Calculated properties

| crystal | space group | method | bulk modulus [GPa] |
|---|---|---|---|
| Sc2Pd4CuSn | R-3m | DFT (r2SCAN) | 139 |
| Ru2Al3 | I4/mmm | DFT (r2SCAN) | 195 |
| Ca3MgIn | Cmcm | DFT (r2SCAN) | 28 |
| Ca3Ag2Zn2P4 | P-3m1 | DFT (r2SCAN) | 70 |